Calculations on a C atom (in a molecule with no bond to the surface; bonded to 2 H and 2 C; one of 2 alike) of intact adsorbed 3-hexyne on SiO$_{2}$ (amorphous, 4.1 surface OH per nm²) (surface concentration Γ = 0.69 nm⁻²) with r2SCAN on r2SCAN+rVV10 geometries (remark: one small patch, and a learned potential made the glass; the surface is metastable, as it has a lower form) yield an atoms-in-molecules (AIM) charge on C in the ground state of 0.13 e, a Bader charge of C with the core hole (hole charge included) of -1.09 e, a core-hole-induced increase in the adsorbate's Bader electron count (overestimates CT) of 0.05 and a spread of the C 1s initial-state shifts across like atoms (highest minus lowest) of 0.14 eV. With r2SCAN on r2SCAN+rVV10 geometries, we obtain for a C atom (in C9H24NO3Si, which has no bond to the surface; bonded to 2 H and 2 C) of reacted (3-aminopropyl)triethoxysilane (turned into C9H24NO3Si (with H from the slab, with no bond to the surface)) on Ru(0001) fully covered with fcc-site H (surface concentration Γ = 0.63 nm⁻²) (remark: other products may be lower) an atoms-in-molecules (AIM) charge on C in the ground state of 0.06 e.